First-principles data

Task: estimate the r2SCAN result for MgNi6Ge6 (space group P6/mmm) (remark: has imaginary modes).
Answer: maximum imaginary frequency in the phonon spectrum (given as negative) -82 1/cm and phonon cut-off frequency ν_max 344 1/cm

Q: What does r2SCAN give for Ba3Zn2(BO3)3F (space group Pnma) (remark: has imaginary modes)?
A: The maximum imaginary frequency in the phonon spectrum (given as negative) is -19 1/cm, the phonon cut-off frequency ν_max is 1375 1/cm and the maximum longitudinal phonon frequency at the Gamma point is 1375 1/cm.

Task: estimate the r²SCAN+rVV10 result for BiGe5Te4 (space group I4/mmm) (remark: has imaginary modes).
Answer: maximum imaginary frequency in the phonon spectrum (given as negative) -111 1/cm and phonon cut-off frequency ν_max 164 1/cm

Q: What does r2SCAN give for BiRhSbO6 (space group P-31c) (remark: has imaginary modes)?
A: The maximum imaginary frequency in the phonon spectrum (given as negative) is -33 1/cm.

Task: estimate the r2SCAN result for PbZrO3 (space group P4mm) (remark: has imaginary modes).
Answer: maximum imaginary frequency in the phonon spectrum (given as negative) -77 1/cm, phonon cut-off frequency ν_max 806 1/cm and maximum longitudinal phonon frequency at the Gamma point 700 1/cm

Task: estimate the r²SCAN+U result for AgNi(SO4)2 (space group C2/m) (remark: has imaginary modes).
Answer: maximum imaginary frequency in the phonon spectrum (given as negative) -75 1/cm

Task: estimate the r2SCAN result for BaMg2OsH8 (space group P42/mmc) (remark: has imaginary modes).
Answer: maximum imaginary frequency in the phonon spectrum (given as negative) -32 1/cm and phonon cut-off frequency ν_max 2077 1/cm

Q: What does r²SCAN+rVV10 give for AgSb2TeS3 (space group R-3m) (remark: has imaginary modes)?
A: The maximum imaginary frequency in the phonon spectrum (given as negative) is -33 1/cm and the phonon cut-off frequency ν_max is 306 1/cm.

Task: estimate the r²SCAN+U result for Bi2FeO6 (space group P42/mnm) (remark: has imaginary modes).
Answer: maximum imaginary frequency in the phonon spectrum (given as negative) -258 1/cm

Q: What does r2SCAN give for NaInCr2O8·2H2O (space group C2/m) (remark: has imaginary modes)?
A: The maximum imaginary frequency in the phonon spectrum (given as negative) is -150 1/cm, the phonon cut-off frequency ν_max is 3493 1/cm and the maximum longitudinal phonon frequency at the Gamma point is 3493 1/cm.

Task: estimate the r²SCAN+U+rVV10 result for CoRe2O8 (space group P-3m1) (remark: has imaginary modes).
Answer: maximum imaginary frequency in the phonon spectrum (given as negative) -35 1/cm and phonon cut-off frequency ν_max 1040 1/cm

Task: estimate the r2SCAN result for Sr3Cu2RuO9 (space group P-3m1) (remark: has imaginary modes).
Answer: maximum imaginary frequency in the phonon spectrum (given as negative) -95 1/cm

Task: estimate the r2SCAN result for Sr2Sb2O2Se3 (space group C2/m) (remark: has imaginary modes).
Answer: maximum imaginary frequency in the phonon spectrum (given as negative) -56 1/cm, phonon cut-off frequency ν_max 634 1/cm and maximum longitudinal phonon frequency at the Gamma point 634 1/cm

Task: estimate the r²SCAN+rVV10 result for indium(I) selenide (space group Pnnm) (remark: has imaginary modes).
Answer: maximum imaginary frequency in the phonon spectrum (given as negative) -29 1/cm and phonon cut-off frequency ν_max 157 1/cm

Q: What does r2SCAN give for Sr4Hf3O10 (space group Cmce) (remark: has imaginary modes)?
A: The maximum imaginary frequency in the phonon spectrum (given as negative) is -77 1/cm and the phonon cut-off frequency ν_max is 824 1/cm.

Q: What does r²SCAN+rVV10 give for Au2GeS3 (space group Cmc21) (remark: has imaginary modes)?
A: The maximum imaginary frequency in the phonon spectrum (given as negative) is -12 1/cm, the phonon cut-off frequency ν_max is 423 1/cm and the maximum longitudinal phonon frequency at the Gamma point is 423 1/cm.

Task: estimate the r2SCAN result for YRuF6 (space group C2/m) (remark: has imaginary modes).
Answer: maximum imaginary frequency in the phonon spectrum (given as negative) -27 1/cm and phonon cut-off frequency ν_max 642 1/cm

Q: What does r2SCAN give for LaGaO2S (space group P4mm) (remark: has imaginary modes)?
A: The maximum imaginary frequency in the phonon spectrum (given as negative) is -186 1/cm, the phonon cut-off frequency ν_max is 585 1/cm and the maximum longitudinal phonon frequency at the Gamma point is 526 1/cm.

Q: What does r2SCAN give for Ni2In-type CaH2 (space group P63/mmc) (remark: has imaginary modes)?
A: The maximum imaginary frequency in the phonon spectrum (given as negative) is -534 1/cm, the phonon cut-off frequency ν_max is 1282 1/cm and the maximum longitudinal phonon frequency at the Gamma point is 1282 1/cm.

Q: What does r²SCAN+U give for Ba2CoTaO6 (space group Immm) (remark: has imaginary modes)?
A: The maximum imaginary frequency in the phonon spectrum (given as negative) is -530 1/cm and the phonon cut-off frequency ν_max is 781 1/cm.

Task: estimate the r2SCAN result for double perovskite BYNO (remark: has imaginary modes).
Answer: maximum imaginary frequency in the phonon spectrum (given as negative) -79 1/cm and phonon cut-off frequency ν_max 808 1/cm

Q: What does r2SCAN give for Hf6Rh7Ga16 (space group Fm-3m) (remark: has imaginary modes)?
A: The maximum imaginary frequency in the phonon spectrum (given as negative) is -40 1/cm and the phonon cut-off frequency ν_max is 264 1/cm.

Q: What does r²SCAN+rVV10 give for Rb4Cu3Br10 (space group I4/mmm) (remark: has imaginary modes)?
A: The maximum imaginary frequency in the phonon spectrum (given as negative) is -85 1/cm.

Q: What does r2SCAN give for Ba2TaN3 (space group Cmcm) (remark: has imaginary modes)?
A: The maximum imaginary frequency in the phonon spectrum (given as negative) is -82 1/cm, the phonon cut-off frequency ν_max is 1003 1/cm and the maximum longitudinal phonon frequency at the Gamma point is 1003 1/cm.